Simulation summary

r2SCAN meta-GGA run on Fe₈Pt [#139], (100) surface, 17.1 Å thin film (remark: doubtful: it includes the strain energy of another functional's geometry) finished: surface energy γ = 2.42 J m-2
HSE06 hybrid DFT run on La₂AsSe [#123], (110) surface, 6.1 Å thin film (remark: doubtful: it includes the strain energy of another functional's geometry) finished: surface energy γ = 0.60 J m-2
BEEF-vdW run on Ir₃CuAl₄ [#123], (110) surface, 10.5 Å thin film (remark: doubtful: it includes the strain energy of another functional's geometry) finished: surface energy γ = 1.74 J m-2
DFT-LDA run on ScNi2Sb [P63/mmc], (10-10) surface, 3.6 Å film (remark: doubtful: it includes the strain energy of another functional's geometry) finished: surface energy γ = 2.10 J m-2
r2SCAN meta-GGA run on CuPdBiSe3 [P212121], (001) surface, 13.3 Å film finished: surface energy γ = 0.25 J m-2
SevenNet-l3i5 (machine-learned potential) run on Ti₂CSb [#166], (11-20) surface, 9.6 Å thin film finished: surface energy γ = 1.49 J m-2
DFT (PBEsol) run on MoNi₂ [#191], (10-11) surface, 10.2 Å thin film finished: surface energy γ = 2.93 J m-2
r2SCAN meta-GGA run on Nb₄Sn₃ [#139], (101) surface, 7.0 Å thin film finished: surface energy γ = 1.74 J m-2
SevenNet-l3i5 (machine-learned potential) run on Ir2Co [I4/mmm], (001) surface, 10.9 Å film finished: surface energy γ = 2.62 J m-2
HSE06 hybrid DFT run on CaRhSn2 [Cmcm], (001) surface, 7.5 Å film (remark: doubtful: it includes the strain energy of another functional's geometry) finished: surface energy γ = 0.98 J m-2
SOGGA run on nickel disulfide (NiS₂) [#58], (100) surface, 18.1 Å thin film (remark: doubtful: it includes the strain energy of another functional's geometry) finished: surface energy γ = 0.75 J m-2
EAM (force field) run on Pt₄Ag₅ [#139], (100) surface, 8.5 Å thin film finished: surface energy γ = 1.39 J m-2
HSE06 hybrid DFT run on NbIrIn [#189], (10-10) surface, 6.7 Å thin film (remark: doubtful: it includes the strain energy of another functional's geometry) finished: surface energy γ = 2.32 J m-2
TM run on BaPdO₃ [#186], (10-10) surface, 19.6 Å thin film (remark: doubtful: it includes the strain energy of another functional's geometry) finished: surface energy γ = 0.60 J m-2
r2SCAN meta-GGA run on In2BiTe [Cmcm], (001) surface, 12.4 Å film finished: surface energy γ = 0.19 J m-2
r2SCAN meta-GGA run on MgYSc₄ [#123], (101) surface, 9.6 Å thin film finished: surface energy γ = 1.17 J m-2
DFT (PBEsol) run on Ni₃CuAl₂ [#123], (110) surface, 6.1 Å thin film finished: surface energy γ = 1.81 J m-2
PET-OMat-S (machine-learned potential) run on MoNiAu₂ [#99], (110) surface, 3.9 Å thin film finished: surface energy γ = 1.45 J m-2
DFT (PBEsol) run on Ti₃GaC [#127], (100) surface, 8.7 Å thin film finished: surface energy γ = 2.50 J m-2
MACE-MPA-0 (machine-learned potential) run on FeTi2Si2 [P4/mbm], (100) surface, 9.0 Å film finished: surface energy γ = 2.50 J m-2
DFT-LDA run on low-cristobalite beryllium fluoride, (001) surface, 9.9 Å thin film (remark: doubtful: it includes the strain energy of another functional's geometry) finished: surface energy γ = 0.87 J m-2
vdW-DF-cx run on CuInSn [#131], (101) surface, 14.6 Å thin film (remark: doubtful: it includes the strain energy of another functional's geometry) finished: surface energy γ = 0.82 J m-2
HSE06 hybrid DFT run on Sc3Te4 [C2/m], (110) surface, 7.8 Å film (remark: doubtful: it includes the strain energy of another functional's geometry) finished: surface energy γ = 0.58 J m-2
HSE06 hybrid DFT run on Al₅AsSb₄ [#44], (100) surface, 6.4 Å thin film finished: surface energy γ = 0.68 J m-2
r2SCAN+rVV10 run on half-Heusler NaCdAs, (110) surface, 4.6 Å thin film finished: surface energy γ = 0.45 J m-2
DFT-LDA run on MgYNiCu [#216], (110) surface, 4.6 Å thin film (remark: doubtful: it includes the strain energy of another functional's geometry) finished: surface energy γ = 1.39 J m-2
DFT (PBEsol) run on PtNi₂Ga [#119], (100) surface, 7.5 Å thin film finished: surface energy γ = 2.14 J m-2
GAM run on U₂Co₂Al [#127], (100) surface, 10.5 Å thin film (remark: doubtful: it includes the strain energy of another functional's geometry) finished: surface energy γ = 1.88 J m-2
DFT (PBEsol) run on Sc₄Pt₂Ag [#166], (0001) surface, 14.8 Å thin film finished: surface energy γ = 1.11 J m-2
HSE06 hybrid DFT run on Ag₈Zn₂Ga [#12], (001) surface, 12.2 Å thin film (remark: doubtful: it includes the strain energy of another functional's geometry) finished: surface energy γ = 1.04 J m-2
DFT (PBEsol) run on Ge₃Se₂Te [#11], (010) surface, 4.0 Å thin film finished: surface energy γ = 0.22 J m-2
HSE06 hybrid DFT run on Rh₂Pt [#139], (100) surface, 4.1 Å thin film (remark: doubtful: it includes the strain energy of another functional's geometry) finished: surface energy γ = 2.25 J m-2